We ran LAK on r²SCAN geometries on an O atom (bonded to 3 In and 1 Ga; to 4 In without the defect; 3.84 Å from the defect) at an O vacancy holding one H (charge -1; as H on metal; the missing O was bonded to 4 In; nearest metals In at 1.9 Å, In at 2.0 Å, In at 2.5 Å, In at 2.7 Å and Ga at 3.6 Å) in low-density non-crystalline InGaZnO4 (mass density 5.53 g/cm³) (remark: such values missed their lab check; a learned potential made the glass; metals trap two of the electrons, and in HSE06 such forms are almost never as stable as charge +1; includes a lasting rearrangement of the glass) and found that its quadrupole coupling C_Q of ¹⁷O is 2.15 MHz.